According to HSE06, orthorhombic MgIrRuCoC (Pmm2) (superlattice with 2/2 periodicity) has a density of electronic states g(E) within roughly 0.4 eV on either side of the Fermi level of 0.315 states/eV per atom.
According to PBEsol, tetragonal ZrRu2Si2 (I4/mmm) has a K_0 of 203 GPa.
According to PET-OMat-S (machine-learned potential), monoclinic Ir2Sn2SeS (Pc) (superlattice with 2/2 periodicity) has a G_VRH of 67.17 GPa, an E_VRH of 169.5 GPa, a highest zone-center phonon frequency of the computed cell of 369.9 cm-1, a Poisson's ratio (Hill) of 0.261, an aggregate compressional wave velocity V_P of 4.533 km s⁻¹ and an aggregate shear-wave velocity V_S of 2.576 km s⁻¹.
At the AM05 level, hexagonal Ti6HfAl (P-6m2) (superlattice with 1/1 periodicity) (remark: doubtful: it includes the strain energy of another functional's geometry) shows a formation enthalpy of -0.07 eV/atom.
At the r2SCAN level, Cr2Ru3Rh3Zn4 (Pmmm) (1 + 1 superlattice) shows a density of electronic states g(E) within roughly 0.4 eV on either side of the Fermi level of 0.740 states/eV per atom, a near-E_F spin polarization of 29.56 % and a largest on-site spin moment of 2.151 μ_B.
At the r2SCAN level, MgCdScN (P2/m) (3 + 3 superlattice) shows a formation enthalpy of -0.04 eV/atom.
At the SevenNet-l3i5+D3(BJ) (machine-learned potential) level, In2AlGaSe6 (R3m) (1 + 1 superlattice) shows a K_0 of 34 GPa.
At the RPA@r2SCAN level, AuCd-type MoPt shows a formation enthalpy of -0.39 eV/atom.
According to HSE06, rhombohedral ScInTe2 (R3m) (remark: doubtful: it includes the strain energy of another functional's geometry) has a formation enthalpy of -0.98 eV/atom.
At the r2SCAN level, rhombohedral Ni5CuSb2 (R-3m) shows an average volume per atom of 12.8 Å3/atom.
According to PBEsol, tetragonal TiAu2 (I4/mmm) has a unit-cell edge length a of 3.422 Å, a unit-cell parameter c of 8.500 Å, a volumetric mass density of 14.74 g/cm³, an average nearest-neighbor distance of 2.796 Å and an average distance from Au to its 10 nearest neighbors of 2.812 Å. When it is measured, a = 3.43 Å.
According to r2SCAN+D3(BJ), ZrSnS2TeSe (Pm) (2 + 2 superlattice) has a volumetric mass density of 5.074 g/cm³, an average nearest-neighbor distance of 2.624 Å, a unit-cell edge length a of 6.702 Å, a unit cell dimension b of 3.754 Å, a unit-cell parameter c of 25.01 Å and a cell angle beta (conventional cell) of 90.07 degrees.
At the HSE06 level, monoclinic cobalt monosilicide (C2/m) shows an average volume per atom of 11.3 Å3/atom.
According to PET-OMat-S (machine-learned potential), Sb3TeS (P2/c) (2 + 2 superlattice) has an average volume per atom of 30.0 Å3/atom.
According to WC, Eu2HFCl2 (P-4m2) (1 + 1 superlattice) has a largest on-site spin moment of 6.789 μ_B.
According to PBEsol, tetragonal NiSiGe (P4/mmm) (superlattice with 2/2 periodicity) has a formation enthalpy of -0.34 eV/atom.
At the TPSS level, InSb2 (P6/mmm) shows a density of electronic states g(E) within roughly 0.4 eV on either side of the Fermi level of 0.524 states/eV per atom.
At the LDA level, a sheet of gallium selenide (parallel bilayer, Se-on-Se stacking) shows a valence band maximum below the vacuum level of 5.76 eV.
At the HSE06 level, orthorhombic Hf4RuRh3 (Amm2) shows a computed VBM–CBM gap of 0.00 eV.
At the SevenNet-l3i5 (machine-learned potential) level, tetragonal W2RhCo (P4/mmm) shows an elastic constant C44 of 133.1 GPa, a Poisson's ratio (Hill) of 0.393, an aggregate compressional wave velocity V_P of 5.228 km s⁻¹, an aggregate shear-wave velocity V_S of 2.197 km s⁻¹ and a Debye temperature from elastic wave velocities of 307.3 K.
At the PBEsol level, tetragonal CrCoCuIn (P4/nmm) (superlattice with 1/1 periodicity) shows an average volume per atom of 13.5 Å3/atom.
According to HSE06, tetragonal LaAg2Pb2 (I4/mmm) has a density of electronic states g(E) within roughly 0.4 eV on either side of the Fermi level of 0.255 states/eV per atom.
According to PBEsol+D3, monoclinic Al2SeSBr2 (Pm) has a strong-absorption onset (α = 10 μm⁻¹) of 4.183 eV, a reflectance R at λ = 589 nm of 15.46 %, a RI at 589 nm of 2.296, an extinction coefficient κ (λ = 589 nm) of 0.000, a RI at 193 nm of 2.267 and an extinction coefficient κ (λ = 193 nm) of 1.141.
At the MACE-MPA-0 (machine-learned potential) level, monoclinic Ag2ScAlO4 (P2/c) (superlattice with 2/2 periodicity) shows a K_0 of 138 GPa.
According to mBEEF, tetragonal EuLiTeF (P4/nmm) has a largest on-site spin moment of 6.761 μ_B.
At the r2SCAN level, hexagonal AgCuIn2 (P-6m2) shows a computed VBM–CBM gap of 0.00 eV.
According to r2SCAN+SOC, orthorhombic Hf2TiN (Cmmm) has a computed VBM–CBM gap of 0.00 eV.
According to PBEsol, tetragonal Mn2Co4AlGe (P4/nmm) (superlattice with 2/2 periodicity) has a density of electronic states g(E) within roughly 0.4 eV on either side of the Fermi level of 0.495 states/eV per atom, a near-E_F spin polarization of 70.81 %, a largest on-site spin moment of 2.852 μ_B, a magnetocrystalline anisotropy energy (MAE, easy axis positive) of 0.003 meV/atom, a magneto-crystalline anisotropy energy (MAE) per volume (positive values favour an easy axis) of 0.047 MJ/m³ and an orbital magnetic moment μ_L of the most magnetic species of 0.015 μ_B.
According to PBEsol, MnGaB (C2/m) has a formation enthalpy of -0.22 eV/atom.
According to r2SCAN, monoclinic K2AlInSb2 (Cm) (superlattice with 3/3 periodicity) has an average volume per atom of 34.8 Å3/atom.
At the AM05 level, Mg2Zn2S2SeTe (Pm) (2 + 2 superlattice) shows an average volume per atom of 24.6 Å3/atom.
According to HSE06, monoclinic Ca6S5 (C2/m) has a computed VBM–CBM gap of 0.95 eV.